Calculated properties

At the HSE06 level, orthorhombic ZnSnN2 (Pna21) shows a wavenumber of the strongest Raman band above 50 cm⁻¹ at the HSE06 level of 574 cm^-1, a HSE06 differential Raman cross section per unit volume of the most intense peak above 50 cm⁻¹ of 1394.2 10⁻⁹ per cm and steradian, a HSE06 differential Raman cross section per unit volume summed over all non-LO lines above 50 cm⁻¹ of 1861.7 10⁻⁹ per cm and steradian, a fraction of the total integrated Raman intensity in the strongest peak (HSE06) of 75 % and an ω_max(Γ) in HSE06 without LO-TO splitting of 691 cm^-1. According to HSE06, HfSnO4 (#65) (remark: with a line 86% as strong at 495 cm⁻¹) has a wavenumber of the strongest Raman band above 50 cm⁻¹ at the HSE06 level of 622 cm^-1. At the HSE06 level, InO (indium(II) oxide) (#139) shows a wavenumber of the strongest Raman band above 50 cm⁻¹ at the HSE06 level of 243 cm^-1, a HSE06 differential Raman cross section per unit volume of the most intense peak above 50 cm⁻¹ of 520.3 10⁻⁹ per cm and steradian, a HSE06 differential Raman cross section per unit volume summed over all non-LO lines above 50 cm⁻¹ of 659.2 10⁻⁹ per cm and steradian, a fraction of the total integrated Raman intensity in the strongest peak (HSE06) of 79 % and an ω_max(Γ) in HSE06 without LO-TO splitting of 530 cm^-1.